Simulation summary

carbon on the silicon site near the SiO2/Si3N4 interface, at a depth of 1.8 Å in amorphous SiO2 from interface 2, with 1 N and 3 O nearest neighbors / HSE06 (remark: one site in one model; includes a wider rearrangement of the stack; its depth differs with its charge; this method missed its lab check) / spacing of the (q/q−1) and (q+1/q) charge transition levels, U_eff = ε(q/q−1) − ε(q+1/q), at q = -1: -2.72 eV
adsorbate-free Co(0001) surface, ordered monolayer of the thiol C12H26S (R-SH → RS* + ½ H2, R = dodecyl), 5.44 × 10¹⁴ molecules/cm², 2 per cell / optB88-vdW on rev-vdW-DF2 geometries (remark: not checked against measurements; noisy by about 0.05 eV) / bare-substrate work function: 5.24 eV
amorphous In-Ga-Zn-O (In:Ga:Zn = 3:2:1), O atom (bonded to 2 In and 2 Zn; 3.50 Å from the defect) at an O vacancy (charge +2; the missing O was bonded to 1 In, 1 Ga and 1 Zn; nearest metals Ga at 2.2 Å, In at 2.5 Å, Zn at 2.6 Å, In at 3.1 Å and Ga at 3.5 Å) / r2SCAN (remark: such values missed their lab check; a learned potential made the glass) / C_Q (e²qQ/h) of ¹⁷O: 2.45 MHz / electric field gradient asymmetry parameter: 0.57
scandium trialuminide (Pm-3m, cubic), Cu₃Au-type, simple shear on the (001) plane in the [100] direction, other stress components relaxed / r2SCAN (remark: past the first instability in r2SCAN) / shear-induced dilatation at 24.5% shear strain: 5.5 % / shear-induced dilatation at 28% shear strain: 6.6 % / shear-induced dilatation at 29.8% shear strain: 7.0 %
ferroelectric orthorhombic hafnium(IV) oxide, complex formed by a substitutional scandium impurity at the hafnium site and a substitutional carbon impurity at the oxygen site, charge +3, at a 3-fold site of O, C1 symmetry, local vibrational mode: the 3rd highest of 3 / r2SCAN (remark: its lab check passed, but had no case like this; may lie within the host's longitudinal optical band) / harmonic wavenumber: 823 cm^-1 / harmonic frequency with ¹³C substituted for ¹²C at the defect C atom: 818 cm^-1
an O vacancy in amorphous In-La oxide (In:La = 5:1), Fermi level at the conduction band minimum, against ½O2 / r2SCAN (remark: a learned potential made the glass; not checked against measurements) / formation energy spread (1σ) over sites at charge +2: 0.52 eV
H* on Si-terminated NbSi2(10-12) with Cl preadsorbed at a coverage of 5.2 nm⁻², in-plane cell area 1.53 nm² / rev-vdW-DF2 / net Bader charge of the adsorbate: -0.61 e / ΔWF on adsorption: 0.07 eV / highest harmonic wavenumber of the adsorbate: 1985 cm^-1
SiO2 layer on Si0.75Ge0.25(110) strained to match silicon in-plane, Si dangling bond (backed by three Si, a centre of the Pb family) near the interface, 0.7 Å into the Si0.75Ge0.25 from interface 2, total charge 0, reaction: Si-H + H2O → Si-OH + H2 / r2SCAN (remark: one path at one site in one model; the bonds that change differ from those named; the reactants have a lower arrangement; the products have a lower arrangement; only H's modes are counted, with one too many at the saddle; not checked against measurements) / forward-barrier shift from zero-point motion with hydrogen: -0.069 eV / ΔE_ZPE‡ (forward, D): -0.049 eV / zero-point correction to the reverse barrier with hydrogen: 0.009 eV / ZPE correction to the reverse activation energy (D): 0.007 eV / zero-point energy contribution to ΔE of reaction, with hydrogen: -0.078 eV / ZPE(final state) − ZPE(initial state), D isotope: -0.055 eV